Crystal  Space group  Functional  Calculated VBM–CBM gap [eV]
Co2NbIn  #225  r²SCAN  0.00